DFT results

[r2SCAN] CoGa₂Al₆ (#189): reflectance (λ = 450 nm) = 71 %, reflectance (λ = 550 nm) = 67 %, reflectance (λ = 633 nm) = 69 %, reflectance (λ = 650 nm) = 70 %
[r2SCAN] PdPtCu3 (C2/m): reflectance (λ = 450 nm) = 58 %, reflectance (λ = 550 nm) = 64 %, reflectance (λ = 633 nm) = 66 %, reflectance (λ = 650 nm) = 67 %
[r2SCAN] RhZnGa₄ (#140): reflectance (λ = 450 nm) = 55 %, reflectance (λ = 550 nm) = 53 %, reflectance (λ = 633 nm) = 56 %, reflectance (λ = 650 nm) = 59 %
[r2SCAN] La₂Pt₅Cu₅ (#47): reflectance (λ = 450 nm) = 56 %, reflectance (λ = 550 nm) = 61 %, reflectance (λ = 633 nm) = 62 %, reflectance (λ = 650 nm) = 62 %
[r2SCAN] NiAl₆Ge₂ (#189): reflectance (λ = 450 nm) = 69 %, reflectance (λ = 550 nm) = 67 %, reflectance (λ = 633 nm) = 66 %, reflectance (λ = 650 nm) = 66 %
[r2SCAN] Mg₂CuZn₃ (#194): reflectance (λ = 450 nm) = 74 %, reflectance (λ = 550 nm) = 75 %, reflectance (λ = 633 nm) = 74 %, reflectance (λ = 650 nm) = 75 %
[r2SCAN] Ta₃Cr₃C (#227): reflectance (λ = 450 nm) = 58 %, reflectance (λ = 550 nm) = 60 %, reflectance (λ = 633 nm) = 61 %, reflectance (λ = 650 nm) = 60 %
[r2SCAN] SrYZn4 (P6/mmm): reflectance (λ = 450 nm) = 46 %, reflectance (λ = 550 nm) = 43 %, reflectance (λ = 633 nm) = 57 %, reflectance (λ = 650 nm) = 58 %
[r2SCAN] InGa₈Al₂ (#12): reflectance (λ = 450 nm) = 81 %, reflectance (λ = 550 nm) = 80 %, reflectance (λ = 633 nm) = 79 %, reflectance (λ = 650 nm) = 79 %
[r2SCAN] Ti₃Au₄Al₂ (#164): reflectance (λ = 450 nm) = 48 %, reflectance (λ = 550 nm) = 50 %, reflectance (λ = 633 nm) = 53 %, reflectance (λ = 650 nm) = 54 %
[r2SCAN] ErTl (#221): reflectance (λ = 450 nm) = 66 %, reflectance (λ = 550 nm) = 63 %, reflectance (λ = 633 nm) = 62 %, reflectance (λ = 650 nm) = 61 %
[r2SCAN] MgNiIn3 (P21/m): reflectance (λ = 450 nm) = 64 %, reflectance (λ = 550 nm) = 65 %, reflectance (λ = 633 nm) = 68 %, reflectance (λ = 650 nm) = 69 %
[r2SCAN] RhSn₄ (#142): reflectance (λ = 450 nm) = 64 %, reflectance (λ = 550 nm) = 62 %, reflectance (λ = 633 nm) = 61 %, reflectance (λ = 650 nm) = 62 %
[r2SCAN] KGa (#62): reflectance (λ = 450 nm) = 42 %, reflectance (λ = 550 nm) = 42 %, reflectance (λ = 633 nm) = 34 %, reflectance (λ = 650 nm) = 32 %
[r2SCAN] Ca3Zn2In (P4/mmm): reflectance (λ = 450 nm) = 58 %, reflectance (λ = 550 nm) = 56 %, reflectance (λ = 633 nm) = 53 %, reflectance (λ = 650 nm) = 54 %
[r2SCAN+rVV10] Ba₂RuZnN (#123): reflectance (λ = 450 nm) = 48 %, reflectance (λ = 550 nm) = 58 %, reflectance (λ = 633 nm) = 59 %, reflectance (λ = 650 nm) = 60 %
[r2SCAN] Ag8InGa4 (C2/m): reflectance (λ = 450 nm) = 73 %, reflectance (λ = 550 nm) = 79 %, reflectance (λ = 633 nm) = 80 %, reflectance (λ = 650 nm) = 80 %
[r2SCAN] Sc₂Nb₃Si₄ (#14): reflectance (λ = 450 nm) = 47 %, reflectance (λ = 550 nm) = 48 %, reflectance (λ = 633 nm) = 50 %, reflectance (λ = 650 nm) = 50 %
[r2SCAN] Ti₄O₃N (#221): reflectance (λ = 450 nm) = 78 %, reflectance (λ = 550 nm) = 83 %, reflectance (λ = 633 nm) = 82 %, reflectance (λ = 650 nm) = 81 %
[r2SCAN] MgAuSb (F-43m): reflectance (λ = 450 nm) = 46 %, reflectance (λ = 550 nm) = 45 %, reflectance (λ = 633 nm) = 41 %, reflectance (λ = 650 nm) = 41 %
[r2SCAN] YFe₂P₂ (#139): reflectance (λ = 450 nm) = 39 %, reflectance (λ = 550 nm) = 44 %, reflectance (λ = 633 nm) = 49 %, reflectance (λ = 650 nm) = 50 %
[r2SCAN] YMgPd₅Si₂ (#123): reflectance (λ = 450 nm) = 58 %, reflectance (λ = 550 nm) = 62 %, reflectance (λ = 633 nm) = 61 %, reflectance (λ = 650 nm) = 62 %
[r2SCAN] ScZrN (#187): reflectance (λ = 450 nm) = 44 %, reflectance (λ = 550 nm) = 52 %, reflectance (λ = 633 nm) = 50 %, reflectance (λ = 650 nm) = 50 %
[r2SCAN] Ru₂HfIn (#123): reflectance (λ = 450 nm) = 46 %, reflectance (λ = 550 nm) = 45 %, reflectance (λ = 633 nm) = 44 %, reflectance (λ = 650 nm) = 44 %